Computed values

Crystal; Space group; System; Theory; Remark; Result
beta-Si3N4; -; C_{Si} center, energetically preferred configuration in each charge state; HSE; "the supercell may bias an open shell's anisotropy; not checked against measurements"; "strain derivative of the defect formation energy, dE_f/dε, for biaxial tension in the (001) plane, q = +1, E_F at the VBM -67 meV/%; minimum ∂E_form/∂ε over orientations, uniaxial tension along [100] with lateral relaxation, charge state +1, Fermi level at E_v -72 meV/%; max. dE_f/dε over orientations (uniaxial stress ∥ [100], tensile ε > 0, q = +1, E_F = E_VBM) 73 meV/%"
HfZrO4; Pc, monoclinic; (V_{Hf} + V_{O}) complex, ordered alloy, lowest-energy configuration for each charge state; DD-r²SCAN; "the supercell may bias an open shell's anisotropy; not checked against measurements"; "strain derivative of the defect formation energy, dE_f/dε, for biaxial tension in the (001) plane, q = -3, E_F at the VBM -66 meV/%; first derivative of the defect formation energy with respect to tensile strain, [100] uniaxial stress, q = -3, Fermi level pinned at the top of the valence band 42 meV/%"
monoclinic Ga2O3; -; Mn_{Ga} center, energetically preferred configuration in each charge state; HSE; "the supercell may bias an open shell's anisotropy; not checked against measurements"; "slope of the defect formation energy versus biaxial strain in the (001) plane (tensile positive) for charge state 0 -19 meV/%; slope of defect formation energy vs. axial tensile strain, uniaxial stress in the [100] direction, q = 0 18 meV/%"
monoclinic HfO2; P21/c, monoclinic; Se_{O} center, energetically preferred configuration in each charge state; DD-r²SCAN; "the supercell may bias an open shell's anisotropy; not checked against measurements"; "strain derivative of the defect formation energy, dE_f/dε, for biaxial tension in the (001) plane, q = -1, E_F at the VBM -376 meV/%; first derivative of the defect formation energy with respect to tensile strain, [100] uniaxial stress, q = -1, Fermi level pinned at the top of the valence band -94 meV/%"
alpha-Al2O3; R-3c; interstitial W, in its lowest form at each charge; DD-r²SCAN; "the supercell may bias an open shell's anisotropy; not checked against measurements"; "strain derivative of the defect formation energy, dE_f/dε, for biaxial tension in the (001) plane, q = +2, E_F at the VBM -335 meV/%; first derivative of the defect formation energy with respect to tensile strain, [100] uniaxial stress, q = +2, Fermi level pinned at the top of the valence band -118 meV/%"
bixbyite In2O3; -; Al_{In} center, energetically preferred configuration in each charge state; DD-r²SCAN; "the supercell may bias an open shell's anisotropy; not checked against measurements"; "lower bound over defect orientations of the formation energy change per unit tensile biaxial strain in the (001) plane, charge +1, Fermi level at VBM 96 meV/%; biaxial strain coefficient of the defect formation energy ((001) plane, tensile positive), highest value over all orientations, charge state +1, Fermi energy at the valence-band edge 123 meV/%; minimum ∂E_form/∂ε over orientations, uniaxial tension along [110] with lateral relaxation, charge state +1, Fermi level at E_v 20 meV/%; max. dE_f/dε over orientations (uniaxial stress ∥ [110], tensile ε > 0, q = +1, E_F = E_VBM) 65 meV/%"
cubic Y2O3; Ia-3, cubic; (Al_{Y} + H_{i}) complex, energetically preferred configuration in each charge state; DD-r²SCAN; "the supercell may bias an open shell's anisotropy; not checked against measurements"; "lower bound over defect orientations of the formation energy change per unit tensile biaxial strain in the (001) plane, charge +2, Fermi level at VBM 7 meV/%; biaxial strain coefficient of the defect formation energy ((001) plane, tensile positive), highest value over all orientations, charge state +2, Fermi energy at the valence-band edge 80 meV/%; minimum ∂E_form/∂ε over orientations, uniaxial tension along [110] with lateral relaxation, charge state +2, Fermi level at E_v -58 meV/%; max. dE_f/dε over orientations (uniaxial stress ∥ [110], tensile ε > 0, q = +2, E_F = E_VBM) 65 meV/%"
hexagonal La2O3; -; (Si_{La} + V_{O}) complex, energetically preferred configuration in each charge state; DD-r²SCAN; "the supercell may bias an open shell's anisotropy; not checked against measurements"; "strain derivative of the defect formation energy, dE_f/dε, for biaxial tension in the (001) plane, q = +2, E_F at the VBM 260 meV/%; minimum ∂E_form/∂ε over orientations, uniaxial tension along [100] with lateral relaxation, charge state +2, Fermi level at E_v -1 meV/%; max. dE_f/dε over orientations (uniaxial stress ∥ [100], tensile ε > 0, q = +2, E_F = E_VBM) 76 meV/%"
monoclinic ZrO2; -; N_{i} center, energetically preferred configuration in each charge state; HSE; "the supercell may bias an open shell's anisotropy; not checked against measurements"; "strain derivative of the defect formation energy, dE_f/dε, for biaxial tension in the (001) plane, q = +2, E_F at the VBM -86 meV/%; first derivative of the defect formation energy with respect to tensile strain, [100] uniaxial stress, q = +2, Fermi level pinned at the top of the valence band 11 meV/%"
InGaZnO4; P2/m, monoclinic; (Sn_{In} + V_{Ga}) complex, ordered cation sublattice, most stable configuration taken separately for each charge state; HSE; "the supercell may bias an open shell's anisotropy; not checked against measurements"; "strain derivative of the defect formation energy, dE_f/dε, for biaxial tension in the (001) plane, q = -1, E_F at the VBM -80 meV/%; first derivative of the defect formation energy with respect to tensile strain, [100] uniaxial stress, q = -1, Fermi level pinned at the top of the valence band -9 meV/%"
alpha-quartz SiO2; P3221, trigonal; Cu_{i} center, energetically preferred configuration in each charge state; DD-r²SCAN; "the supercell may bias an open shell's anisotropy; not checked against measurements"; "strain derivative of the defect formation energy, dE_f/dε, for biaxial tension in the (001) plane, q = +2, E_F at the VBM -24 meV/%; minimum ∂E_form/∂ε over orientations, uniaxial tension along [100] with lateral relaxation, charge state +2, Fermi level at E_v -30 meV/%; max. dE_f/dε over orientations (uniaxial stress ∥ [100], tensile ε > 0, q = +2, E_F = E_VBM) 21 meV/%"
MgO; Fm-3m; Fe on Mg's site, in its lowest form at each charge; r²SCAN; "the supercell may bias an open shell's anisotropy; not checked against measurements"; "strain derivative of the defect formation energy, dE_f/dε, for biaxial tension in the (001) plane, q = -1, E_F at the VBM -68 meV/%; first derivative of the defect formation energy with respect to tensile strain, [110] uniaxial stress, q = -1, Fermi level pinned at the top of the valence band -32 meV/%"